- the gas-phase dissociative electron attachment e⁻ + SiEtCl2 → SiCl2⁻ + C2H5: B2GP-PLYP-D3(BJ)//ωB97X-D3(BJ) (remark: not checked against measurements) thermodynamic energy threshold E_thr at 0 K 0.74 eV